First-principles data

Within HISS, a Ge vacancy near the GeO2/Ge(001) interface (2.1 Å into Ge from interface 1, 4-fold Ge-coordinated site) (remark: one site in one model; the defect moves or rebonds away from this site; includes a wider rearrangement of the stack; its rebonding leaves an atom further out short of a bond; not converged with the cell's size; the same calculation in HSE06 missed its lab check) is found to have an effective Hubbard correlation energy U of the defect at charge -3 of -1.04 eV.

an In vacancy near the interface of Al2O3 on cation-terminated In0.5Ga0.5As(001) (3.3 Å into the In0.5Ga0.5As from interface 2, the lower cation-terminated (001) face of In0.5Ga0.5As against Al2O3, at a site bonded to 4 As) was studied in HISS (remark: one site in one model; the defect moves or rebonds away from this site; not converged with the cell's size; the same calculation in HSE06 missed its lab check), where its effective Hubbard correlation energy U of the defect at charge +2 equals -1.37 eV.

an O vacancy near the interface of orthorhombic HfO2(100) on amorphous Al2O3 (5.1 Å into the amorphous Al2O3 from interface 2, at a site bonded to 3 Al) was studied in TASK (remark: one site in one model; a lower structure may be missing; the same calculation in HSE06 missed its lab check), where its effective Hubbard correlation energy U of the defect at charge +1 equals 0.18 eV.

V_Ga near the SiO2/GaN interface on the polar faces of GaN (interface 1: Ga-polar GaN(0001) against SiO2, site 5.9 Å into GaN with 4 N neighbours) was studied in TASK (remark: one site in one model; a broken-symmetry spin state; the same calculation in HSE06 missed its lab check), where its effective Hubbard correlation energy U of the defect at charge 0 equals 0.49 eV.

V_In near the In0.5Ga0.5As/InP(001) interface, with the In0.5Ga0.5As pseudomorphic (2.2 Å into the In0.5Ga0.5As from interface 1, site bonded to 4 As) was studied in r2SCAN meta-GGA (remark: one site in one model; the defect moves or rebonds away from this site; not converged with the cell's size; the same calculation in HSE06 missed its lab check), where its effective Hubbard correlation energy U of the defect at charge +1 equals 1.05 eV.

Within r2SCAN meta-GGA, amorphous indium gallium zinc oxide (In:Ga:Zn = 4:1:1 in atomic ratio) with interstitial oxygen (site hosting a peroxo group at defect charge 0, one O bound to two In (2.15, 2.37 Å) and the other to three In (2.15, 2.28, 2.38 Å)) (remark: a learned potential made the glass; not checked against measurements, and a related check on crystals missed; a single hole may be bound too weakly; one site in one model; includes a lasting rearrangement of the glass) is found to have a defect correlation energy U_eff of -0.20 eV.

Within HSE06 hybrid DFT, an N vacancy near the interface of pseudomorphic Al0.5Ga0.5N on GaN(0001) (6.1 Å into the GaN from interface 2, the N face, (000-1), of GaN against Al0.5Ga0.5N, at a site bonded to 4 Ga) (remark: one site in one model; this method missed its lab check) is found to have an effective Hubbard correlation energy U of the defect at charge +2 of -0.10 eV, an effective Hubbard correlation energy U of the defect at charge +1 of 2.68 eV and an effective Hubbard correlation energy U of the defect at charge 0 of 0.06 eV.

Within r2SCAN meta-GGA, substitutional In on an Hf site near the amorphous HfO2/amorphous InGa3Zn2O8 interface (at a depth of 1.8 Å in amorphous HfO2 from interface 1, 6-fold coordinated by O) (remark: one site in one model; involves a charge at which the stack's own anions bond to each other; the same calculation in HSE06 missed its lab check) is found to have an effective Hubbard correlation energy U of the defect at charge 0 of -0.52 eV.

Si interstitial defect near the interface between SiO2 and the underlying Si3N4 (2.3 Å deep in a-Si3N4 from interface 1, 2 N bonded in charge state +2, 1 N + 3 Si bonded in charge state -2) was studied in HISS (remark: one site in one model; its rebonding leaves an atom further out short of a bond; not converged with the cell's size; the same calculation in HSE06 missed its lab check), where its effective Hubbard correlation energy U of the defect at charge +1 equals 1.74 eV.

Within HISS, an O vacancy near the interface of amorphous Al2O3 on bixbyite In2O3(001) (3.1 Å into the amorphous Al2O3 from interface 2, at a site bonded to 3 Al) (remark: one site in one model; not converged with the cell's size; a lower structure may be missing; the same calculation in HSE06 missed its lab check) is found to have an effective Hubbard correlation energy U of the defect at charge +1 of -1.43 eV.

Within HISS, a Si vacancy near the interface of Hf0.5Zr0.5O2/SiO2 on Si(001) (1.7 Å into the Si from interface 1, the upper (001) face of Si against SiO2, at a site bonded to 4 Si) (remark: one site in one model; a nearby site is lower; a lower state of another sort isn't counted; the defect moves or rebonds away from this site; includes a wider rearrangement of the stack; the same calculation in HSE06 missed its lab check) is found to have an effective Hubbard correlation energy U of the defect at charge +1 of 0.15 eV and an effective Hubbard correlation energy U of the defect at charge 0 of 1.36 eV.

Within r2SCAN meta-GGA, a Si vacancy near the SiO2/Si0.5Ge0.5(001) interface (Si0.5Ge0.5 strained to Si) (7.9 angstroms inside the Si0.5Ge0.5 from interface 1, at a site with 2 Ge and 2 Si bonds) (remark: one site in one model; the same calculation in HSE06 missed its lab check) is found to have an effective Hubbard correlation energy U of the defect at charge 0 of 0.57 eV and an effective Hubbard correlation energy U of the defect at charge -1 of 0.30 eV.

Within DD-PBE0, interstitial O in amorphous InGaZnO4 (at a site where it rests at charge 0 as a peroxide ion, with O bonded to Ga at 2.00 Å, Zn at 2.28 Å, and O bonded to Ga at 1.93 Å, Zn at 2.14 Å, In at 2.43 Å) (remark: a learned potential made the glass; not checked against measurements, and a related check on crystals missed; a single hole may be bound too weakly; one site in one model) is found to have a defect correlation energy U_eff of -0.44 eV.

interstitial C near the polar-face SiO2/4H-SiC interfaces, model 3 (4.9 Å into the amorphous SiO2 from interface 1, the Si face, (0001), of 4H-SiC against SiO2, bonded to 1 O + 1 Si at charge +2, bonded to 1 O + 2 Si at charge -1) was studied in HSE06 hybrid DFT (remark: one site in one model; includes a wider rearrangement of the stack; this method missed its lab check), where its effective Hubbard correlation energy U of the defect at charge 0 equals 2.55 eV.